Relaxed structures from a DFT study of the reaction O-H* + Sn(NMe2)4 → O-Sn(NMe2)3* + HNMe2 (first ligand exchange) on hydroxylated β-Ga2O3(010), with 5.8 terminal OH and 5.8 bridging OH per nm²

They can include metastable forms, forms that only their symmetry keeps from distorting, and reference structures, such as a clean host or a free molecule. Many lattices were held, and may come from another functional. Learned potentials proposed many of the starting structures, and made any amorphous part.

A free molecule (8 C, 24 H, 4 N and 1 Sn atoms), relaxed in r2SCAN+rVV10:
37
pbc="F F F"
Sn -0.007 -0.007 -0.011
C 0.045 2.029 2.202
N 0.843 1.029 1.52
C 2.23 1.433 1.39
H 0.108 3.025 1.728
H 0.385 2.145 3.242
H -1.008 1.735 2.224
H 2.799 0.69 0.825
H 2.693 1.527 2.384
H 2.35 2.408 0.885
C 1.178 -2.244 -1.644
N 1.389 -1.416 -0.471
C 1.979 -2.163 0.624
H 0.676 -1.678 -2.432
H 0.572 -3.142 -1.433
H 2.144 -2.591 -2.04
H 2.984 -2.513 0.345
H 2.08 -1.533 1.513
H 1.392 -3.055 0.905
C -1.462 1.87 -1.849
N -0.404 0.877 -1.804
C 0.731 1.263 -2.623
H -1.866 1.946 -2.869
H -2.283 1.591 -1.182
H -1.119 2.879 -1.56
H 0.436 1.306 -3.682
H 1.542 0.535 -2.531
H 1.136 2.256 -2.359
C -1.913 -1.049 2.069
N -1.837 -0.511 0.723
C -2.79 -1.143 -0.171
H -1.144 -0.605 2.706
H -1.789 -2.145 2.101
H -2.893 -0.82 2.514
H -2.673 -0.766 -1.19
H -3.817 -0.922 0.154
H -2.689 -2.242 -0.203

A slab (8 C, 48 Ga, 56 H, 4 N, 88 O and 1 Sn atoms), relaxed in r2SCAN+rVV10 with the first 64 atoms held:
205
Lattice="11.595 0 0 -2.9132 11.8541 0 0 0 30" pbc="T T F"
H 0.086 2.013 6
H 5.876 2.017 6.003
H 3.481 5.823 6.08
H 9.279 5.826 6.08
H 0.776 6.104 6.14
H 6.575 6.106 6.142
H 3.143 9.469 6.338
H 8.938 9.467 6.337
O 2.661 6.245 6.366
O 8.458 6.245 6.366
O -0.102 5.953 6.536
O 5.697 5.956 6.538
O 2.764 10.25 6.752
O 8.56 10.249 6.75
O -0.211 1.915 6.909
O 5.583 1.913 6.912
H -0.789 7.461 7.334
H 5.008 7.463 7.335
H 4.661 0.448 7.402
H 10.461 0.448 7.402
H -1.98 11.414 7.382
H 3.818 11.414 7.382
H 4.384 3.201 7.571
H 10.173 3.206 7.567
Ga 0.117 4.928 8.009
Ga 5.914 4.929 8.009
Ga 2.827 6.977 7.999
Ga 8.624 6.977 8
O 1.466 0.061 8.066
O 7.262 0.062 8.067
O -1.32 7.886 8.054
O 4.476 7.888 8.054
O 1.3 11.826 8.138
O 7.098 11.827 8.137
O 1.547 3.789 8.156
O 7.344 3.789 8.156
O 4.306 3.982 8.152
O 10.102 3.982 8.155
O 1.374 8.075 8.206
O 7.172 8.075 8.206
Ga 1.709 9.922 8.244
Ga 7.506 9.922 8.244
Ga 1.116 1.959 8.26
Ga 6.912 1.959 8.261
Ga 2.921 4.041 9.534
Ga 8.717 4.042 9.535
Ga 4.236 1.048 9.644
Ga 10.034 1.049 9.644
O 2.686 2.036 9.598
O 8.483 2.036 9.598
O 0.06 5.902 9.586
O 5.857 5.903 9.587
O 2.857 5.961 9.554
O 8.654 5.961 9.554
Ga -0.03 7.827 9.558
Ga 5.768 7.827 9.558
O 0.17 9.834 9.603
O 5.967 9.835 9.604
Ga -1.381 10.825 9.586
Ga 4.416 10.825 9.586
O 2.834 9.941 9.747
O 8.632 9.941 9.747
O 0.026 1.931 9.768
O 5.823 1.93 9.769
O 4.149 3.968 11.05
O -1.294 7.885 11.049
O 4.502 7.898 11.045
O 7.344 3.845 11.144
O 1.542 3.851 11.138
O 9.951 3.973 11.058
Ga -0.036 4.849 11.09
Ga 5.762 4.833 11.071
Ga 2.899 7.009 11.074
Ga 8.694 6.999 11.08
O 1.326 8.015 11.149
O 7.124 8.015 11.146
O 4.276 0.049 11.198
O 10.076 0.044 11.194
Ga 1.323 1.874 11.224
Ga 7.124 1.871 11.233
Ga 1.554 9.992 11.223
Ga 7.349 9.987 11.218
O -1.405 11.818 11.159
O 4.395 11.813 11.166
Ga 2.979 4.047 12.571
Ga 8.796 4.032 12.588
O 0.049 5.903 12.608
O 5.846 5.907 12.567
O 2.819 5.968 12.596
O 8.615 5.953 12.602
Ga -0.129 7.82 12.583
Ga 5.663 7.823 12.58
Ga 4.355 1.067 12.747
Ga 10.148 1.052 12.745
O 2.768 2.055 12.664
O 8.573 2.051 12.676
O 0.099 9.803 12.665
O 5.891 9.808 12.668
Ga -1.476 10.811 12.713
Ga 4.317 10.82 12.732
O 0.162 1.935 12.762
O 5.976 1.922 12.769
O 2.709 9.934 12.767
O 8.506 9.934 12.761
O 4.299 3.985 13.989
O 10.1 3.988 14.036
O -1.423 7.872 14.032
O 4.375 7.865 14.042
Ga 5.887 4.883 14.081
Ga 2.792 6.963 14.145
Ga 8.594 6.962 14.142
Ga 1.421 1.918 14.248
O 1.648 3.917 14.174
O 7.446 3.899 14.194
Ga 0.083 4.898 14.151
O 7.033 7.948 14.168
O 1.231 7.95 14.199
Ga 7.235 9.944 14.248
O 4.279 0.037 14.278
O 10.082 0.024 14.281
Ga 7.222 1.898 14.296
Ga 1.442 9.962 14.258
O -1.421 11.835 14.258
O 4.371 11.826 14.297
Ga 3.246 3.999 15.539
Ga 9.014 4.018 15.572
O 5.882 5.943 15.603
Ga -0.325 7.845 15.564
Ga 5.498 7.825 15.56
O 0.037 9.707 15.633
O 5.848 9.677 15.636
O 5.853 1.972 15.715
O 2.789 2.168 15.653
O 8.63 2.165 15.66
O 0.073 5.949 15.693
O 2.827 5.884 15.683
O 8.622 5.912 15.68
Ga 4.233 1.04 15.843
Ga 10.058 1.032 15.841
O 0.109 1.976 15.777
O 2.744 9.895 15.773
O 8.538 9.879 15.789
Ga -1.412 10.815 15.804
Ga 4.403 10.797 15.848
H 5.738 2.788 16.255
H 5.405 5.361 16.276
H 3.381 6.402 16.347
H -0.459 5.443 16.384
H 9.152 6.417 16.372
H 0.686 1.598 16.477
H 2.209 10.272 16.51
H 7.983 10.324 16.479
O 4.601 4.075 16.838
O 10.132 4.297 17.038
O 4.337 7.533 17.02
O -1.462 7.599 17.023
H -2.036 8.362 17.158
H 10.633 3.513 17.284
H 3.8 8.307 17.318
O -1.413 11.833 17.322
O 7.337 11.838 17.32
O 1.449 11.851 17.32
H 7.053 7.789 17.516
O 4.619 11.567 17.467
H 6.776 0.256 17.721
H 4.363 4.531 17.724
H 6.438 11.709 17.686
H 0.563 11.76 17.71
H 1.597 7.409 17.773
H -2.266 11.734 17.775
H 6.718 6.132 18.076
H 0.994 9.05 18.066
H 1.945 5.369 18.376
C 7.051 7.118 18.408
C 1.533 8.208 18.522
H 8.103 7.03 18.717
H 2.418 3.747 18.911
N 2.866 8.647 18.917
C 2.5 4.819 19.141
N 3.916 5.206 19.131
H 6.587 9.697 19.113
H 2.295 10.635 19.216
H 0.903 7.839 19.348
N 6.252 7.617 19.494
Sn 4.256 7.238 19.575
H 4.605 3.341 19.818
C 2.802 9.835 19.767
C 6.675 8.942 19.915
H 3.81 10.185 20.004
C 4.653 4.397 20.113
H 5.705 4.698 20.137
H 2.012 4.985 20.113
H 7.729 8.913 20.228
H 2.263 9.67 20.713
H 6.083 9.281 20.77
H 4.247 4.488 21.131
H 1.945 7.53 21.457
N 4.037 7.395 21.603
H 6.059 7.058 22.033
C 2.722 7.299 22.192
C 5.087 7.044 22.532
H 2.507 6.294 22.599
H 4.947 6.039 22.972
H 2.604 8.011 23.026
H 5.122 7.758 23.37

A slab (8 C, 48 Ga, 56 H, 4 N, 88 O and 1 Sn atoms), relaxed in r2SCAN+rVV10 with the first 64 atoms held:
205
Lattice="11.595 0 0 -2.9132 11.8541 0 0 0 30" pbc="T T F"
H 0.086 2.013 6
H 5.876 2.017 6.003
H 3.481 5.823 6.08
H 9.279 5.826 6.08
H 0.776 6.104 6.14
H 6.575 6.106 6.142
H 3.143 9.469 6.338
H 8.938 9.467 6.337
O 2.661 6.245 6.366
O 8.458 6.245 6.366
O -0.102 5.953 6.536
O 5.697 5.956 6.538
O 2.764 10.25 6.752
O 8.56 10.249 6.75
O -0.211 1.915 6.909
O 5.583 1.913 6.912
H -0.789 7.461 7.334
H 5.008 7.463 7.335
H 4.661 0.448 7.402
H 10.461 0.448 7.402
H -1.98 11.414 7.382
H 3.818 11.414 7.382
H 4.384 3.201 7.571
H 10.173 3.206 7.567
Ga 0.117 4.928 8.009
Ga 5.914 4.929 8.009
Ga 2.827 6.977 7.999
Ga 8.624 6.977 8
O 1.466 0.061 8.066
O 7.262 0.062 8.067
O -1.32 7.886 8.054
O 4.476 7.888 8.054
O 1.3 11.826 8.138
O 7.098 11.827 8.137
O 1.547 3.789 8.156
O 7.344 3.789 8.156
O 4.306 3.982 8.152
O 10.102 3.982 8.155
O 1.374 8.075 8.206
O 7.172 8.075 8.206
Ga 1.709 9.922 8.244
Ga 7.506 9.922 8.244
Ga 1.116 1.959 8.26
Ga 6.912 1.959 8.261
Ga 2.921 4.041 9.534
Ga 8.717 4.042 9.535
Ga 4.236 1.048 9.644
Ga 10.034 1.049 9.644
O 2.686 2.036 9.598
O 8.483 2.036 9.598
O 0.06 5.902 9.586
O 5.857 5.903 9.587
O 2.857 5.961 9.554
O 8.654 5.961 9.554
Ga -0.03 7.827 9.558
Ga 5.768 7.827 9.558
O 0.17 9.834 9.603
O 5.967 9.835 9.604
Ga -1.381 10.825 9.586
Ga 4.416 10.825 9.586
O 2.834 9.941 9.747
O 8.632 9.941 9.747
O 0.026 1.931 9.768
O 5.823 1.93 9.769
O 4.15 3.969 11.049
O -1.295 7.884 11.045
O 7.344 3.844 11.144
O 1.543 3.853 11.136
O 9.951 3.971 11.056
Ga -0.036 4.847 11.087
Ga 5.762 4.834 11.071
Ga 2.902 7.008 11.079
Ga 8.691 6.999 11.081
O 4.507 7.896 11.056
O 1.327 8.014 11.148
O 7.123 8.014 11.147
O 4.277 0.048 11.195
O 10.076 0.041 11.192
Ga 1.323 1.876 11.223
Ga 7.127 1.872 11.232
Ga 1.553 9.991 11.219
Ga 7.349 9.982 11.22
O -1.405 11.819 11.158
O 4.395 11.814 11.164
Ga 8.799 4.029 12.588
Ga 2.981 4.052 12.572
O 0.048 5.902 12.604
O 5.846 5.905 12.569
O 8.618 5.949 12.602
O 2.823 5.972 12.606
Ga -0.129 7.817 12.576
Ga 5.66 7.82 12.605
Ga 10.151 1.045 12.745
Ga 4.355 1.075 12.737
O 8.576 2.046 12.675
O 2.768 2.059 12.658
O 0.098 9.802 12.659
O 5.888 9.805 12.671
Ga -1.479 10.81 12.71
Ga 4.317 10.819 12.726
O 0.16 1.937 12.76
O 5.98 1.922 12.77
O 2.708 9.935 12.764
O 8.505 9.932 12.761
O 4.306 3.978 13.986
O 10.105 3.978 14.034
O -1.421 7.868 14.025
Ga 0.085 4.893 14.143
Ga 5.892 4.878 14.078
Ga 8.589 6.967 14.137
O 4.376 7.864 14.077
Ga 1.426 1.927 14.242
O 1.654 3.922 14.168
O 7.453 3.892 14.196
Ga 2.796 6.953 14.168
O 7.03 7.945 14.167
O 1.238 7.952 14.202
Ga 1.437 9.968 14.246
O 4.273 0.047 14.266
O 10.082 0.011 14.278
Ga 7.225 1.896 14.295
Ga 7.226 9.922 14.25
O -1.426 11.843 14.251
O 4.379 11.824 14.293
Ga 3.261 4.017 15.545
Ga -0.309 7.845 15.542
O 2.787 2.182 15.649
Ga 9.02 4.011 15.571
O 5.918 5.932 15.597
Ga 5.449 7.806 15.64
O 0.027 9.716 15.61
O 5.872 1.95 15.738
O 8.632 2.154 15.665
O 0.091 5.944 15.682
O 2.871 5.898 15.712
O 8.651 5.912 15.673
O 5.845 9.658 15.654
Ga 10.067 1.026 15.831
Ga 4.23 1.056 15.825
O 0.11 1.977 15.77
O 8.538 9.871 15.784
O 2.705 9.96 15.786
Ga -1.422 10.816 15.789
Ga 4.404 10.779 15.826
H 5.725 2.782 16.256
H 5.447 5.357 16.271
H -0.436 5.447 16.379
H 9.184 6.401 16.365
H 3.45 6.457 16.385
H 0.689 1.613 16.474
H 7.983 10.31 16.477
H 2.153 10.446 16.454
O 4.635 4.025 16.826
O 10.131 4.292 17.041
O -1.387 7.603 17.04
O 4.295 7.5 17.067
H -1.956 8.366 17.193
H 10.621 3.505 17.3
H 7.306 7.859 17.343
O -1.415 11.814 17.322
O 1.401 11.839 17.295
O 7.33 11.84 17.318
O 4.583 11.5 17.487
H 6.885 0.381 17.625
H 1.672 7.787 17.586
H 4.405 4.514 17.701
H 6.425 11.688 17.661
H 0.498 11.763 17.653
H -2.27 11.726 17.773
H 6.948 6.215 17.924
H 0.901 9.326 18.047
H 3.29 9.389 17.975
H 2.006 5.535 18.134
C 7.26 7.21 18.25
C 1.53 8.504 18.399
H 8.295 7.128 18.61
H 2.338 3.917 18.778
N 2.857 9.004 18.816
H 6.872 9.78 18.917
C 2.48 4.995 18.959
N 3.913 5.293 19.022
Sn 4.408 7.352 19.14
H 1.03 8.006 19.23
N 6.406 7.725 19.285
H 2.188 10.916 19.391
C 6.832 9.038 19.734
C 2.766 10.089 19.813
H 4.449 3.479 19.94
H 1.947 5.239 19.89
C 4.527 4.558 20.13
H 3.769 10.435 20.053
H 5.588 4.812 20.213
H 7.84 8.979 20.172
H 6.157 9.42 20.507
H 2.293 9.717 20.72
H 1.974 7.533 21.01
H 4.05 4.766 21.099
N 4.075 7.635 21.182
C 2.77 7.385 21.745
H 6.098 7.397 21.701
H 2.658 6.357 22.139
C 5.108 7.346 22.155
H 4.998 6.342 22.604
H 2.562 8.064 22.59
H 5.069 8.07 22.986

A slab (8 C, 48 Ga, 56 H, 4 N, 88 O and 1 Sn atoms), relaxed in r2SCAN+rVV10 with the first 64 atoms held:
205
Lattice="11.595 0 0 -2.9132 11.8541 0 0 0 30" pbc="T T F"
H 0.086 2.013 6
H 5.876 2.017 6.003
H 3.481 5.823 6.08
H 9.279 5.826 6.08
H 0.776 6.104 6.14
H 6.575 6.106 6.142
H 3.143 9.469 6.338
H 8.938 9.467 6.337
O 2.661 6.245 6.365
O 8.458 6.245 6.366
O -0.102 5.953 6.536
O 5.697 5.956 6.537
O 2.764 10.25 6.752
O 8.56 10.249 6.75
O -0.211 1.915 6.909
O 5.583 1.913 6.912
H -0.789 7.461 7.335
H 5.008 7.463 7.335
H 4.661 0.448 7.402
H 10.461 0.448 7.402
H -1.98 11.414 7.382
H 3.818 11.414 7.382
H 4.384 3.201 7.571
H 10.173 3.206 7.567
Ga 0.117 4.928 8.009
Ga 5.914 4.929 8.009
Ga 2.827 6.977 7.999
Ga 8.624 6.977 8
O 1.466 0.061 8.066
O 7.263 0.061 8.067
O -1.32 7.886 8.054
O 4.477 7.888 8.054
O 1.3 11.826 8.139
O 7.098 11.827 8.137
O 1.547 3.789 8.156
O 7.344 3.789 8.156
O 4.306 3.982 8.152
O 10.102 3.982 8.155
O 1.374 8.075 8.207
O 7.172 8.075 8.207
Ga 1.709 9.922 8.244
Ga 7.506 9.922 8.243
Ga 1.116 1.959 8.26
Ga 6.912 1.959 8.261
Ga 2.921 4.041 9.534
Ga 8.717 4.042 9.535
Ga 4.236 1.048 9.645
Ga 10.034 1.049 9.644
O 2.686 2.036 9.598
O 8.483 2.036 9.598
O 0.06 5.902 9.586
O 5.857 5.903 9.587
O 2.857 5.961 9.554
O 8.654 5.961 9.555
Ga -0.029 7.827 9.558
Ga 5.768 7.827 9.558
O 0.17 9.835 9.603
O 5.967 9.835 9.604
Ga -1.381 10.825 9.586
Ga 4.416 10.825 9.586
O 2.834 9.941 9.747
O 8.632 9.941 9.747
O 0.026 1.931 9.768
O 5.823 1.93 9.769
O 4.153 3.97 11.047
O 1.544 3.852 11.128
O 7.344 3.853 11.142
O 9.951 3.977 11.058
Ga 5.762 4.843 11.079
Ga -0.035 4.851 11.09
Ga 2.913 7.014 11.069
Ga 8.692 7.011 11.073
O -1.287 7.887 11.051
O 4.516 7.9 11.069
O 1.333 8.014 11.15
O 4.283 0.044 11.195
O 10.065 0.038 11.188
Ga 1.326 1.87 11.213
Ga 7.124 1.875 11.229
O 7.121 8.015 11.154
Ga 1.559 9.989 11.225
Ga 7.343 9.979 11.218
O -1.403 11.812 11.157
O 4.39 11.815 11.167
O 2.769 2.046 12.643
Ga 2.976 4.047 12.56
Ga 8.789 4.05 12.583
O 0.06 5.901 12.612
O 5.852 5.913 12.581
O 2.836 5.972 12.587
O 8.629 5.972 12.599
Ga -0.113 7.816 12.581
Ga 5.655 7.827 12.648
Ga 4.357 1.067 12.739
Ga 10.135 1.053 12.731
O 0.151 1.927 12.736
O 8.565 2.064 12.671
O 0.108 9.798 12.665
O 5.887 9.812 12.678
Ga -1.48 10.792 12.703
Ga 4.317 10.825 12.736
O 5.971 1.934 12.76
O 2.716 9.925 12.778
O 8.499 9.925 12.758
O 4.296 3.967 13.984
O 10.084 3.988 14.036
O -1.387 7.884 14.043
O 1.636 3.883 14.124
Ga 0.081 4.875 14.143
Ga 5.858 4.913 14.105
Ga 2.846 6.967 14.132
Ga 8.608 7.013 14.118
O 4.437 7.84 14.147
Ga 1.417 1.896 14.207
O 7.426 3.929 14.2
O 1.273 7.956 14.228
O 7.038 7.957 14.212
Ga 7.208 9.943 14.249
O -1.419 11.825 14.24
O 4.287 0.041 14.275
O 10.066 0.034 14.27
Ga 7.213 1.924 14.279
Ga 1.446 9.968 14.262
O 4.356 11.851 14.288
Ga 3.213 3.957 15.51
O 2.761 2.138 15.637
O 8.61 2.178 15.645
Ga 8.981 4.035 15.558
O 2.733 5.797 15.601
O 8.62 5.947 15.644
Ga -0.276 7.844 15.564
O 0.051 9.719 15.629
O 5.821 9.708 15.646
O 0.098 2.022 15.709
O 5.838 1.986 15.704
O 0.04 5.92 15.68
O 5.781 5.908 15.669
O 8.531 9.911 15.748
Ga 4.224 1.045 15.836
Ga 10.058 1.071 15.806
Ga 5.552 7.825 15.815
O 2.73 9.97 15.835
Ga -1.408 10.814 15.792
Ga 4.412 10.857 15.854
H 5.757 2.773 16.28
H 5.3 5.278 16.301
H 3.158 6.36 16.306
H -0.476 5.45 16.392
H 9.134 6.407 16.353
H 0.666 1.737 16.451
H 7.993 10.341 16.45
H 2.189 10.42 16.539
H 3.285 8.484 16.649
O 3.843 7.696 16.837
O 4.5 4.045 16.882
O 9.998 4.329 17.087
O -1.304 7.593 17.091
O 4.379 0.024 17.327
O 10.291 0.118 17.339
O -1.382 11.754 17.353
H 10.35 3.534 17.497
H -1.564 8.411 17.526
O 4.67 11.665 17.452
H 9.394 0.017 17.716
H 6.813 0.319 17.734
H 4.213 4.608 17.675
H -2.273 11.782 17.738
H 0.579 11.776 17.716
H 6.765 5.645 17.816
N 6.253 7.708 17.92
H 8.141 6.743 18.015
H 1.492 8.03 18.02
H 7.894 9.038 17.954
H 1.813 5.907 18.062
H 6.301 9.813 18.1
C 7.104 6.558 18.306
C 6.897 8.95 18.396
H 1.049 9.672 18.489
H 2.062 4.285 18.718
C 1.593 8.775 18.816
C 2.265 5.354 18.888
N 3.714 5.568 18.944
Sn 4.364 7.581 18.989
N 2.986 9.1 19.065
H 7.098 6.398 19.388
H 7.008 8.962 19.485
H 2.672 11.088 19.605
H 1.063 8.377 19.701
H 4.121 3.696 19.805
H 1.75 5.638 19.818
C 4.29 4.76 20.023
C 3.118 10.177 20.028
H 5.369 4.918 20.089
H 4.169 10.377 20.243
N 5.037 7.785 20.948
H 3.85 4.976 21.006
H 7.149 7.658 20.969
H 2.607 9.974 20.985
H 2.972 7.793 21.405
C 6.283 7.447 21.595
H 6.343 6.387 21.906
C 3.943 7.667 21.895
H 3.931 6.689 22.409
H 6.399 8.05 22.51
H 4.015 8.439 22.678

A slab (8 C, 48 Ga, 56 H, 4 N, 88 O and 1 Sn atoms), relaxed in r2SCAN+rVV10 with the first 64 atoms held:
205
Lattice="11.595 0 0 -2.9132 11.8541 0 0 0 30" pbc="T T F"
H 0.086 2.013 6
H 5.876 2.017 6.003
H 3.481 5.823 6.08
H 9.279 5.826 6.08
H 0.776 6.104 6.14
H 6.575 6.106 6.142
H 3.143 9.469 6.338
H 8.938 9.467 6.337
O 2.661 6.245 6.365
O 8.458 6.245 6.366
O -0.102 5.953 6.536
O 5.697 5.956 6.537
O 2.764 10.25 6.752
O 8.56 10.249 6.75
O -0.211 1.915 6.909
O 5.583 1.913 6.912
H -0.789 7.461 7.335
H 5.008 7.463 7.335
H 4.661 0.448 7.402
H 10.461 0.448 7.402
H -1.98 11.414 7.382
H 3.818 11.414 7.382
H 4.384 3.201 7.571
H 10.173 3.206 7.567
Ga 0.117 4.928 8.009
Ga 5.914 4.929 8.009
Ga 2.827 6.977 7.999
Ga 8.624 6.977 8
O 1.466 0.061 8.066
O 7.263 0.061 8.067
O -1.32 7.886 8.054
O 4.477 7.888 8.054
O 1.3 11.826 8.139
O 7.098 11.827 8.137
O 1.547 3.789 8.156
O 7.344 3.789 8.156
O 4.306 3.982 8.152
O 10.102 3.982 8.155
O 1.374 8.075 8.207
O 7.172 8.075 8.207
Ga 1.709 9.922 8.244
Ga 7.506 9.922 8.243
Ga 1.116 1.959 8.26
Ga 6.912 1.959 8.261
Ga 2.921 4.041 9.534
Ga 8.717 4.042 9.535
Ga 4.236 1.048 9.645
Ga 10.034 1.049 9.644
O 2.686 2.036 9.598
O 8.483 2.036 9.598
O 0.06 5.902 9.586
O 5.857 5.903 9.587
O 2.857 5.961 9.554
O 8.654 5.961 9.555
Ga -0.029 7.827 9.558
Ga 5.768 7.827 9.558
O 0.17 9.835 9.603
O 5.967 9.835 9.604
Ga -1.381 10.825 9.586
Ga 4.416 10.825 9.586
O 2.834 9.941 9.747
O 8.632 9.941 9.747
O 0.026 1.931 9.768
O 5.823 1.93 9.769
O 4.153 3.968 11.047
O -1.291 7.891 11.047
O 1.544 3.847 11.131
O 7.343 3.852 11.138
O 9.95 3.973 11.053
Ga -0.034 4.84 11.077
Ga 5.76 4.843 11.078
Ga 2.91 7.014 11.069
Ga 8.691 7.013 11.074
O 4.514 7.899 11.069
O 1.331 8.017 11.147
O 4.282 0.044 11.195
O 10.064 0.04 11.191
Ga 1.326 1.865 11.22
Ga 7.125 1.872 11.226
O 7.121 8.018 11.157
Ga 1.557 9.991 11.222
Ga 7.348 9.982 11.224
O -1.4 11.808 11.163
O 4.392 11.813 11.168
Ga 2.979 4.039 12.563
Ga 8.781 4.048 12.57
O 0.062 5.909 12.584
O 5.853 5.916 12.577
O 2.833 5.965 12.584
O 8.626 5.969 12.598
Ga -0.12 7.822 12.574
Ga 5.657 7.828 12.646
Ga 4.354 1.067 12.74
Ga 10.139 1.053 12.74
O 0.161 1.914 12.741
O 2.769 2.046 12.654
O 8.566 2.064 12.674
O 0.1 9.802 12.667
O 5.889 9.806 12.683
Ga -1.483 10.807 12.723
Ga 4.319 10.822 12.737
O 5.967 1.936 12.753
O 2.715 9.925 12.772
O 8.499 9.932 12.769
O 4.301 3.975 13.985
O 10.092 4.007 14.012
O -1.397 7.861 14.04
O 1.634 3.88 14.137
Ga 0.095 4.888 14.103
Ga 5.861 4.923 14.105
Ga 2.844 6.962 14.127
Ga 8.602 6.983 14.134
O 4.438 7.831 14.146
Ga 1.409 1.895 14.246
O 7.43 3.937 14.185
O 7.045 7.947 14.229
O 1.272 7.951 14.207
O 4.279 0.038 14.274
O 10.048 0.031 14.277
Ga 7.198 1.923 14.271
Ga 7.213 9.941 14.263
Ga 1.443 9.965 14.252
O -1.432 11.828 14.276
O 4.347 11.849 14.287
Ga 3.232 3.955 15.518
Ga 9.002 4.012 15.522
Ga -0.275 7.847 15.548
O 0.028 1.996 15.641
O 2.748 5.795 15.6
O 0.075 5.936 15.64
O 0.049 9.705 15.614
O 5.81 9.703 15.641
O 5.815 2 15.676
O 2.767 2.145 15.652
O 8.566 2.185 15.656
O 5.797 5.909 15.677
O 8.65 5.909 15.682
Ga 4.217 1.037 15.84
Ga 10.012 1.059 15.822
Ga 5.542 7.825 15.815
O 8.524 9.927 15.766
O 2.72 9.953 15.823
Ga -1.404 10.81 15.827
Ga 4.398 10.849 15.85
H -0.009 2.765 16.239
H 5.77 2.761 16.285
H 5.311 5.277 16.307
H 3.168 6.363 16.303
H -0.392 5.45 16.366
H 9.196 6.4 16.355
H 2.182 10.418 16.523
H 7.997 10.378 16.469
H 3.268 8.489 16.627
O 3.83 7.707 16.837
O 4.513 4.063 16.898
O 10.305 4.069 16.909
O -1.307 7.545 17.076
O 4.417 0.004 17.319
O 10.258 0.087 17.332
H -1.606 8.354 17.506
O -1.244 11.505 17.49
O 4.613 11.651 17.457
H 4.211 4.621 17.686
H 0.611 11.726 17.694
H 6.46 11.841 17.732
H 0.856 0.101 17.759
H 6.689 0.143 17.792
H 9.987 3.967 17.811
H 6.707 5.647 17.866
N 6.223 7.714 17.935
H 1.802 5.907 18.004
H 8.098 6.738 18.004
H 1.462 8.025 17.989
H 7.863 9.051 17.954
H 6.269 9.817 18.102
C 7.068 6.566 18.328
C 6.869 8.959 18.402
H 0.983 9.649 18.484
H 2.046 4.284 18.662
C 2.231 5.354 18.843
C 1.54 8.757 18.8
N 3.673 5.587 18.952
Sn 4.323 7.599 18.989
N 2.925 9.098 19.07
H 7.086 6.43 19.414
H 6.985 8.978 19.49
H 2.565 11.073 19.632
H 1.007 8.332 19.671
H 4.084 3.72 19.824
H 1.678 5.63 19.755
C 3.031 10.166 20.045
C 4.218 4.787 20.051
H 5.288 4.971 20.17
H 4.078 10.386 20.265
H 3.729 4.989 21.015
H 7.102 7.711 20.979
N 4.988 7.798 20.951
H 2.523 9.944 20.999
H 2.923 7.764 21.403
C 6.238 7.493 21.605
H 6.316 6.437 21.931
C 3.896 7.668 21.897
H 3.906 6.697 22.422
H 6.343 8.109 22.513
H 3.947 8.451 22.671
